Compound, Space group, Theory, ε_2^inter(3 eV), ε_2^inter(5 eV)
Tb4HfAl15, R-3m, r2SCAN, 22, 8.7
bcc Al, -, r2SCAN, 2.8, 0.55
FeCo2Zn, P4/mmm, r2SCAN, 15, 5.0
La2Ag4Al5, Fmmm, r2SCAN, 12, 6.2